DFT results

HSE06 run on dicobalt germanide in Pnma, orthorhombic (remark: doubtful: it includes the strain energy of another functional's geometry) finished: E_f = -0.03 eV/atom
HISS run on Fe₅Co₃ intermetallic in I4/mmm, tetragonal finished: computed E_g = 0.00 eV
r2SCAN run on TlNaKPO₄ in I4̄, tetragonal finished: electron effective mass = 0.82 m_0
HSE06 run on SrLaRh₂N₂ (strontium lanthanum rhodium nitride) in P4̄m2, tetragonal finished: density of states within about 0.4 eV of the Fermi energy = 0.299 states/eV per atom
PBEsol+DMFT run on ordered Hf₀.₇₅Zr₀.₂₅Se₁.₂₅Te₀.₇₅ in P1, triclinic, Nb dopant on a Hf site (next to 4 Se and 2 Te), substitution level 1/6 finished: largest long-lived d-shell local moment in the paramagnetic state = 0.405 μ_B, maximum short-time (τ = 0) d-shell moment = 1.748 μ_B
DD-PBE0 run on Zr3GeO8 in I-42m, Pd substituting for Ge, 1 in 4 finished: computed largest spacing between adjacent energy levels near the Fermi level = 3.431 eV, computed energy separation between the highest filled and lowest empty states = 3.431 eV
PBEsol run on WPd₁₂Sn₃ intermetallic in P4/mmm, tetragonal, Pt dopant on a Pd site (site 3 of 5), 8.33% Pt-doped finished: density of states within about 0.4 eV of the Fermi energy = 0.503 states/eV per atom
HSE06 run on MgNi₄Ga₃ intermetallic in R3̄m, rhombohedral, (101̄0)-oriented surface, 4.7 Å thick film (remark: doubtful: the cells may differ in a second way, such as a distortion that only some of them made, so their differences needn't come from the stated change) finished: electron work function = 3.80 eV
PBEsol run on Pu₂Pd₂In intermetallic in P4/mbm, tetragonal, (1 0 0)-oriented surface, 11.1 Å thick film (remark: not the ground state) finished: magnetization M = 2.23 Bohr magnetons per atom
MACE-MPA-0 (machine-learned potential) run on VNiP in P-62m, Ag substituting for Ni, 1 in 9 finished: substitutional energy = 2.83 eV
HSE06 run on Zn₂BeSTe₂ in P6₃mc, hexagonal, (101̄0)-oriented surface, 10.4 Å thick film finished: E_surf = 0.20 J/m²
HISS run on MnPt₆Ni₅ intermetallic in P2/m, monoclinic, (0 0 1)-oriented surface, 6.5 Å thick film finished: maximum site-projected spin moment = 4.288 μ_B
r2SCAN+rVV10 run on Sr8AuAs5 in I-4, neutral As vacancy (site 2 of 2), 28-atom cell, from the pure elements (remark: doubtful: it includes the strain energy of another functional's geometry) finished: formation energy E_f = 3.49 eV
SevenNet-0 (machine-learned potential) run on MnCrIr6 in P-6m2 finished: average volume per atom = 13.8 A^3/atom
PBEsol+DMFT run on Cr₂Sc₂CSi₂ in C2/m, monoclinic, (1 0 0)-oriented surface, 8.5 Å thick film finished: computed E_g = 0.00 eV
PBEsol run on HgCu₂GeSe₃Te in Cm, monoclinic finished: density of states within about 0.4 eV of the Fermi energy = 0.142 states/eV per atom